{"compound": "Fe4Ni", "space_group": "Fmmm, No. 69", "method": "r2SCAN+rVV10", "remark": "39% if the elements aren't told apart", "dominant facet family's share of the equilibrium crystal shape (ECS) area [%]": 23}
{"compound": "BiSc3Te2", "space_group": "Cmcm", "method": "r2SCAN+rVV10", "remark": "53% if the elements aren't told apart", "dominant facet family's share of the equilibrium crystal shape (ECS) area [%]": 35}
{"compound": "Hg8Bi", "space_group": "P-1", "method": "LDA", "remark": "55% if the elements aren't told apart", "dominant facet family's share of the equilibrium crystal shape (ECS) area [%]": 30}
{"compound": "La5AlTe4", "space_group": "I4/m, No. 87", "method": "r2SCAN+rVV10", "remark": "85% if the elements aren't told apart", "dominant facet family's share of the equilibrium crystal shape (ECS) area [%]": 51}
{"compound": "Nb8W", "space_group": "I4/mmm, No. 139", "method": "r²SCAN", "remark": "64% if the elements aren't told apart", "dominant facet family's share of the equilibrium crystal shape (ECS) area [%]": 36.5}
{"compound": "Mn4FeGe", "space_group": "C2/m, No. 12", "method": "r²SCAN", "remark": "45% if the elements aren't told apart", "dominant facet family's share of the equilibrium crystal shape (ECS) area [%]": 24}
{"compound": "Zr5OsIr2", "space_group": "Amm2, No. 38", "method": "r²SCAN", "remark": "30% if the elements aren't told apart", "dominant facet family's share of the equilibrium crystal shape (ECS) area [%]": 18}
{"compound": "Li2Ag5Cd5", "space_group": "C2/m, No. 12", "method": "r2SCAN+rVV10", "remark": "51% if the elements aren't told apart", "dominant facet family's share of the equilibrium crystal shape (ECS) area [%]": 26}
{"compound": "Co6Ni5", "space_group": "P-1, No. 2", "method": "r²SCAN", "remark": "73% if the elements aren't told apart", "dominant facet family's share of the equilibrium crystal shape (ECS) area [%]": 19}
{"compound": "PbLa5Te4", "space_group": "I4/m, No. 87", "method": "r2SCAN+rVV10", "remark": "93% if the elements aren't told apart", "dominant facet family's share of the equilibrium crystal shape (ECS) area [%]": 59}
{"compound": "Hf2Zr2O", "space_group": "P4/mmm, No. 123", "method": "r2SCAN+rVV10", "remark": "47% if the elements aren't told apart", "dominant facet family's share of the equilibrium crystal shape (ECS) area [%]": 30}
{"compound": "Fe2Co2Ge", "space_group": "R-3m", "method": "r²SCAN", "remark": "70% if the elements aren't told apart", "dominant facet family's share of the equilibrium crystal shape (ECS) area [%]": 39}